At the r2SCAN+rVV10 level, a short-circuited Mo(110)/wurtzite Al0.67Sc0.33N(0001)/Mo(110) capacitor (8 cation planes thick, ordered alloy with zigzag chains of the rarer cation, bcc Mo strained to fit the film, abrupt single-domain model, with W in place of the metal of the electrode's first plane at its top interface) (remark: not checked against measurements; such voltages were far off in lab checks, mostly with the wrong sign) shows a (φ_n^top − φ_n^bottom)/e at zero displacement field of 0.00 V. At the LDA on r2SCAN+rVV10 geometries level, a shorted capacitor of wurtzite Al0.67Sc0.33N (0001) between Ti-ended TiN(111) electrodes (8 cation planes thick, ordered alloy with zigzag chains of the rarer cation, rock-salt TiN strained to fit the film, abrupt single-domain model, with Mo in place of the metal of the electrode's first plane at its top interface) (remark: not checked against measurements; the electrode is strained by up to 5.6%; an electrode reconstructed; such voltages were far off in lab checks, mostly with the wrong sign) shows a (φ_n^top − φ_n^bottom)/e at zero displacement field of 0.07 V.